1. α-cristobalite SiO2(101) surface with 4.9 single silanols/nm², etch step (*O)3SiF + HF(g) → (*O)2SiF2 + *OH (HF breaking the Si-O back bond; biaxially strained by -2%), computational cell spanning 1.57 nm² in the surface plane: RPBE//r2SCAN+rVV10 (remark: r2SCAN+rVV10 missed its lab check on barriers; a lower path may exist) energy barrier from the adsorbed reactants to the transition state 1.72 eV, E(TS) − E(separated reactants) 1.35 eV, E_a (reverse) 0.80 eV